| Crystal | Space group | System | Functional | Result | lab value |
|---|---|---|---|---|---|
| ordered GaP0.25Sb0.75 | #8 | (001) in-plane biaxial strain of -0.8% | DFT (PBEsol) | softest optical mode frequency at q = 0 (negative if unstable) 34.87 cm-1 | - |
| Mg2CdHgZnSe5 | Cm | on the lattice of Mg2CdHgZnS5 | hybrid DFT (HSE06) | computed E_g (direct) 2.393 eV | - |
| Nb3Bi | Pm-3n | - | HSEsol | computed E_gap 0.0 eV | band gap = 0 eV (A15, a metal, no gap) |
| copper thiophosphate | #31 | (001) in-plane biaxial strain of +1.6% | DFT (r2SCAN) | softest optical mode frequency at q = 0 (negative if unstable) 67.18 cm-1; average electronic part of the relative permittivity 8.639; orientationally averaged refractive index in the long-wavelength limit 2.939 | - |
| Ga3AlPAs3 | #160 | - | B3PW91 | computed E_gap 2.1 eV | - |
| CsK3Au2BiSb | #6 | - | DFT (r2SCAN) | electron effective mass m* 0.35 m0 | - |
| MoAlSb | I4mm | - | DFT (PBEsol) | mean atomic volume 17 Å3/atom | - |
| KNaIn2I2Br2 | #10 | - | PET-OMAD-S (machine-learned potential) | formation energy from the elements -1.1 eV per atom | - |